| Formula | measured | Functional | Bandgap calculated with the HSE06 hybrid functional [eV] |
|---|---|---|---|
| perovskite KNiF3 | band gap = 6.2 eV (cubic perovskite, approximate value) | DFT-HSE06 | 6.21 |